DFT results

We ran r2SCAN with spin–orbit coupling on hole carriers in HgTl2GeTe4 (I-42m) (remark: The undoped crystal's own electrons and holes change the coefficient by 10 μV/K or more up to 10¹⁹ per cm³ at 300 K, up to 10²⁰ at 600 K and up to 10²⁰ at 900 K, and the second set's often at heavier doping and lower temperature too. Those values, of which some even have their sign reversed, hang on the gap, and on giving electrons and holes the same relaxation time. r2SCAN usually makes a gap too narrow. HSE06 gives these bands a gap of 0.32 eV) and found that its Seebeck coefficient at 300 K (doping 1e+18 per cm³) is -57 μV/K, its Seebeck coefficient at 300 K (doping 1e+19 per cm³) is 208 μV/K, its Seebeck coefficient at 300 K (doping 1e+20 per cm³) is 77 μV/K and its Seebeck coefficient at 300 K (doping 1e+21 per cm³) is 47 μV/K.